Simulation summary

When orthorhombic Co3Ni3Cu2 (No. 25) (-1% biaxial strain parallel to (100)) is calculated with PBEsol, the longest Cu bond length in the first coordination shell is 2.507 Å and the εzz (z normal to the (100) plane) is 0.754 %.